First-principles data

With optB88-vdW//r2SCAN+rVV10, we obtain for the reaction Hf(NMe2)4 → C8H23HfN4* + H* (by C-H scission; Hf(NMe2)4 = tetrakis(dimethylamido)hafnium) at a full inhibitor layer of butylphosphonic acid (bound by BuPO3H2 → PC4H10O3* + ½ H2; 5.4 per nm²), less one molecule per cell, on bare (110) face of tungsten (1.48 nm² cell) (remark: not checked against measurements; from a constrained structure, not a true saddle; the reference layer relaxed to a lower form) an apparent activation energy relative to the separated reactants of 3.60 eV, a reaction barrier from the adsorbed state of 4.50 eV and a transition-state destabilization by the inhibitor (positive if raised), inhibited minus uninhibited surface at their respective best sites of 6.52 eV.
With rev-vdW-DF2//r2SCAN+rVV10, we obtain for the reaction O-H* + MoCl5 → O-MoCl4* + HCl at a full inhibitor layer of methanethiol (bound by MeSH + OH* → CH3S* + H2O; 4.5 per nm²), less one molecule per cell, on non-crystalline Al2O3 with 7.2 surface OH groups per square nanometer (1.11 nm² cell) (remark: not checked against measurements; an unconfirmed saddle; one patch of a glass that a learned potential made; the slab has a lower form) an apparent activation energy relative to the separated reactants of 0.50 eV, a reaction barrier from the adsorbed state of 2.03 eV and a transition-state destabilization by the inhibitor (positive if raised), inhibited minus uninhibited surface at their respective best sites of 1.51 eV.
With r2SCAN+rVV10, we obtain for the reaction Ru(chd)(CO)3 → RuC9H8O3(NH2)* (in which the surface's Si-N bond parts, with what it took from the surface in brackets; Ru(chd)(CO)3 = tricarbonyl(1,3-cyclohexadiene)ruthenium) at a full inhibitor layer of acetylacetone (enol) (bound by Hacac + NH2* → C5H7O2* + NH3; 3.4 per nm²) on amorphous Si3N4 with 4.3 NH2 and 4.3 NH per nm² (1.16 nm² cell) (remark: not checked against measurements; from a constrained structure, not a true saddle; its edge-sharing tetrahedra may be unusually reactive; one patch of a glass that a learned potential made; the slab has a lower form) an apparent activation energy relative to the separated reactants of 3.86 eV, a reaction barrier from the adsorbed state of 4.49 eV and a transition-state destabilization by the inhibitor (positive if raised), inhibited minus uninhibited surface at their respective best sites of 2.94 eV.
With rev-vdW-DF2//r2SCAN+rVV10, we obtain for the reaction [CH3O3S]* + HfCp(NMe2)3 → NMe2* + [CH3O3S]Hf(C5H5)(NMe2)2* (HfCp(NMe2)3 = (cyclopentadienyl)tris(dimethylamido)hafnium) at a full inhibitor layer of methanesulfonic acid (bound by MeSO3H → CH3SO3* + ½ H2; 5.4 per nm²), less one molecule per cell, on bare (111) face of copper (1.48 nm² cell) (remark: not checked against measurements; an unconfirmed saddle; the reference layer relaxed to a lower form) an apparent activation energy relative to the separated reactants of 1.04 eV and a reaction barrier from the adsorbed state of 1.77 eV.
Calculations on the reaction Si-Si + H2O → Si-OH + H-Si of one molecule with one Si-Si bond in SiOₓ glass (x = 1.5, simulated as Si44O66) (lowest found in a search over such bonds) with rev-vdW-DF2 on r2SCAN+rVV10 geometries (remark: barely checked against measurements; the glass is a bond-switching model; probably about 0.2 eV too low, to judge by coupled cluster on molecules) yield an ETS (vs. free gas + empty glass) of 1.02 eV.
Calculations on the reaction [C5H9O2]* + HfCp(NMe2)3 → NMe2* + [C5H9O2]Hf(C5H5)(NMe2)2* (HfCp(NMe2)3 = (cyclopentadienyl)tris(dimethylamido)hafnium) at a full inhibitor layer of pivalic acid (bound by tBuCOOH + OH* → C5H9O2* + H2O; 3.3 per nm²) on non-crystalline HfO2 with 6.7 surface OH groups per square nanometer (1.19 nm² cell) with HSE06-D3(BJ)//r2SCAN+rVV10 (remark: not checked against measurements; from a constrained structure, not a true saddle; one patch of a glass that a learned potential made) yield an apparent activation energy relative to the separated reactants of 2.24 eV and a reaction barrier from the adsorbed state of 2.93 eV.
Calculations on the reaction Ru(tmm)(CO)3 → Ru(tmm)(CO)2* + CO (Ru(tmm)(CO)3 = tricarbonyl(trimethylenemethane)ruthenium) at a full inhibitor layer of (dimethylamino)trimethylsilane (bound by SiMe3(NMe2) + H* → SiC3H9* + C2H7N; 2.5 per nm²), less one molecule per cell, on a-Si2N2O (NH2: 1.7 nm⁻², OH: 3.4 nm⁻², NH: 3.4 nm⁻²) (1.18 nm² cell) with r2SCAN+rVV10 (remark: not checked against measurements; its edge-sharing tetrahedra may be unusually reactive; one patch of a glass that a learned potential made; the slab has a lower form) yield an apparent activation energy relative to the separated reactants of 1.28 eV, a reaction barrier from the adsorbed state of 1.91 eV, a transition-state destabilization by the inhibitor (positive if raised), inhibited minus uninhibited surface at their respective best sites of 0.32 eV, an energy change of reaction from isolated reactants to adsorbed products of 0.72 eV and a reaction energy from the separated reactants to the separated products of 1.01 eV.
Calculations on the reaction Si-H + H2O → Si-OH + H2 of one molecule with one Si-H bond in hydrogenated amorphous silicon nitride (SiN:H) with 20% H (modelled as Si44N62H26) (at one 1.47 Å bond picked as typical, with the attacked Si bonded to 1 H and 3 N, and the leaving H to 1 Si) with r2SCAN+rVV10 (remark: barely checked against measurements; the glass is a bond-switching model; probably about 0.2 eV too low, to judge by coupled cluster on molecules) yield an ETS (vs. free gas + empty glass) of 1.45 eV and an activation energy relative to the molecule's lowest-energy state next to the bond of 2.27 eV.
With rev-vdW-DF2//r2SCAN+rVV10, we obtain for the reaction HfCl4 → HfCl3* + Cl* at a full inhibitor layer of aniline (bound by aniline + OH* → C6H6N* + H2O; 3.8 per nm²) on model Ru native oxide: disordered RuO2 overlayer on Ru(0001), 3.8 OH per nm² (1.57 nm² cell) (remark: not checked against measurements; its electronic state is in doubt; one patch of a glass that a learned potential made; the top may be a constrained point on the way into the layer) an apparent activation energy relative to the separated reactants of 0.99 eV and a transition-state destabilization by the inhibitor (positive if raised), inhibited minus uninhibited surface at their respective best sites of 2.63 eV.
With optB88-vdW//r2SCAN+rVV10, we obtain for the reaction [C5H7O2]* + Hf(NMe2)4 → NMe2* + [C5H7O2]Hf(NMe2)3* (Hf(NMe2)4 = tetrakis(dimethylamido)hafnium) at a full inhibitor layer of acetylacetone (enol) (bound by Hacac + OH* → C5H7O2* + H2O; 3.0 per nm²) on hydroxylated m-ZrO2(-111) with 4.5 bridging OH/nm² (1.33 nm² cell) (remark: not checked against measurements; from a constrained structure, not a true saddle) an apparent activation energy relative to the separated reactants of 3.31 eV and a reaction barrier from the adsorbed state of 4.10 eV.
Calculations on the reaction P-O + H2O → P-OH + H-O of one molecule with one P-O bond in amorphous Si28B6P4O75 (BPSG, 3 B : 2 P : 14 Si) (at one 1.58 Å bond picked for a low transition state, with the attacked P bonded to 4 O, and the leaving O to 1 P and 1 Si at an angle of 131° to the bond) with PBE0-D3(BJ) on r2SCAN+rVV10 geometries (remark: barely checked against measurements; the glass is a bond-switching model; other bonds change too; probably about 0.2 eV too low, to judge by coupled cluster on molecules; the highest of 3 saddles; the H passes by way of another atom; a higher saddle may lie on the way) yield an ETS (vs. free gas + empty glass) of 0.78 eV.
Calculations on the reaction AsH3(g) → AsH2* + H* (dissociative adsorption) at the two atoms of one dimer (bare Si and bare Si) on clean Si(001)-2×1, with one Sb atom just under the site (2.36 nm² cell) with r2SCAN+rVV10 (remark: this method missed its lab check on barriers) yield a TS energy vs. separated reactants of -0.32 eV and a reverse barrier height Eb,rev of 1.96 eV.
With rev-vdW-DF2//r2SCAN+rVV10, we obtain for the reaction [C6H17N2Si]* + Hf(NEtMe)4 → NEtMe* + [C6H17N2Si]Hf(NEtMe)3* (Hf(NEtMe)4 = tetrakis(ethylmethylamido)hafnium) at a full inhibitor layer of bis(dimethylamino)dimethylsilane (bound by SiMe2(NMe2)2 → SiC6H17N2* + ½ H2; 1.9 per nm²), less one molecule per cell, on bare Ru(0001) (1.57 nm² cell) (remark: not checked against measurements; from a constrained structure, not a true saddle) an apparent activation energy relative to the separated reactants of 1.60 eV and a reaction barrier from the adsorbed state of 2.77 eV.
With rev-vdW-DF2//r2SCAN+rVV10, we obtain for the reaction MoCp2H2 → MoH(C5H5)2* + H* (MoCp2H2 = bis(cyclopentadienyl)dihydridomolybdenum) at a full inhibitor layer of aniline (bound by aniline → C6H6N* + ½ H2; 2.6 per nm²) on bare (110) face of molybdenum (1.54 nm² cell) (remark: not checked against measurements; a spectator ligand has slipped on or left its metal; from a constrained structure, not a true saddle; the inhibitors move aside, over an unknown barrier) an apparent activation energy relative to the separated reactants of 2.59 eV, a reaction barrier from the adsorbed state of 3.27 eV and a transition-state destabilization by the inhibitor (positive if raised), inhibited minus uninhibited surface at their respective best sites of 5.50 eV.
With rev-vdW-DF2//r2SCAN+rVV10, we obtain for the reaction [C6H6N]* + Hf(NMe2)4 → NMe2* + [C6H6N]Hf(NMe2)3 (Hf(NMe2)4 = tetrakis(dimethylamido)hafnium) at a full inhibitor layer of aniline (bound by aniline + OH* → C6H6N* + H2O; 3.6 per nm²), less one molecule per cell, on OH-terminated wz-CoO(0001), 5.7 bridge-bonded OH per nm², a model for cobalt's native oxide (1.40 nm² cell) (remark: not checked against measurements; a higher saddle may lie on the way; from a constrained structure, not a true saddle; the products lie above the transition state; the top may be a constrained point on the way into the layer; this method nearly closes the oxide's gap) an apparent activation energy relative to the separated reactants of -0.30 eV.
Calculations on the reaction Hf-O + HF → Hf-F + H-O of one molecule with one Hf-O bond in non-crystalline Hf2Si2O5N2 (lowest found in a search over such bonds) with PBE0-D3(BJ) on r2SCAN+rVV10 geometries (remark: barely checked against measurements; a learned potential made the glass; probably about 0.2 eV too low, to judge by coupled cluster on molecules; the search is unsure in glasses with a metal; the molecule may have easier ways to react; the attacked bond doesn't fully break) yield an ETS (vs. free gas + empty glass) of -0.63 eV.